{"compound": "Hf₃N₂O₃", "space_group": "Cmcm", "method": "HSE06", "theoretical E_g [eV]": 4.6}
{"compound": "BiCa₂O₅Zn", "space_group": "Cmc2₁", "method": "HSE06", "theoretical E_g [eV]": 0.9}
{"compound": "Ba₂MnS₆Ta", "space_group": "Fm-3m", "method": "HSE06", "theoretical E_g [eV]": 0.0}
{"compound": "FeIr₂Ti", "space_group": "P4/mmm", "method": "HSE06", "theoretical E_g [eV]": 0.0}
{"compound": "Sc2VO4(AsO4)", "space_group": "I-4m2", "method": "GW (G₀W₀@r2SCAN)", "theoretical E_g [eV]": 5.5}
{"compound": "AgF₄Mg", "space_group": "P2₁/c", "method": "HSE06", "theoretical E_g [eV]": 2.8}
{"compound": "AuBa₂O₄Sc", "space_group": "P4/mmm", "method": "HSE06", "theoretical E_g [eV]": 3.0}
{"compound": "Li₃Pa₂Se₆Ti", "space_group": "C2/m", "method": "HSE06", "theoretical E_g [eV]": 0.0}
{"compound": "AsCo₂HO₆", "space_group": "P1", "method": "HSE06", "theoretical E_g [eV]": 2.6}
{"compound": "AsKMgSe₃", "space_group": "P2₁/m", "method": "HSE06", "theoretical E_g [eV]": 1.6}
{"compound": "CaF₆U", "space_group": "Fm-3m", "method": "HSE06", "theoretical E_g [eV]": 3.6}
{"compound": "Au₃Ba₆Bi", "space_group": "P2₁/m", "method": "HSE06", "theoretical E_g [eV]": 0.0}
{"compound": "Mg2CuN", "space_group": "Cmcm", "method": "HSE06", "theoretical E_g [eV]": 0.0}
{"compound": "GaNi₅Sc₁₂", "space_group": "Immm", "method": "r²SCAN", "theoretical E_g [eV]": 0.0}
{"compound": "PTeTi", "space_group": "Immm", "method": "HSE06", "theoretical E_g [eV]": 0.0}
{"compound": "Mo₂O₁₂P₃", "space_group": "P-1", "method": "HSE06", "theoretical E_g [eV]": 1.7}
{"compound": "ordered Sc₃CSe₀.₅S₁.₅", "space_group": "C2/m", "method": "HSE06", "theoretical E_g [eV]": 0.0}
{"compound": "Mg5Ag3", "space_group": "I4/mcm", "method": "r²SCAN", "theoretical E_g [eV]": 0.0}
{"compound": "C₂₀H₃₀Li₂N₂O₁₂", "space_group": "P-1", "method": "HSE06", "theoretical E_g [eV]": 3.1}
{"compound": "CLi₄O₄", "space_group": "Cm", "method": "HSE06", "theoretical E_g [eV]": 6.2}
{"compound": "Cs2Np2SnSe6", "space_group": "C2/m", "method": "HSE06", "theoretical E_g [eV]": 1.4}
{"compound": "O₆PtSr₂Zn", "space_group": "R-3", "method": "HSE06", "theoretical E_g [eV]": 0.6}
{"compound": "C₂₂H₁₇N", "space_group": "C2", "method": "HSE06", "theoretical E_g [eV]": 3.6}
{"compound": "Cl₆MgMn", "space_group": "C2", "method": "HSE06", "theoretical E_g [eV]": 2.0}